[DFT-r2SCAN] AuIr2 (No. 139): N(E) within ~0.2 eV of EF = 0.986 states/eV per atom, mean Fermi velocity ⟨vF⟩ = 3.851 10⁵ m/s, Drude ħω_p (rms average over x, y and z) = 5.711 eV, ab-plane unscreened plasma frequency = 5.785 eV, Drude ħω_p (c-axis component) = 5.559 eV, orientation-averaged ρλ product = 7.579 10⁻¹⁶ Ω m²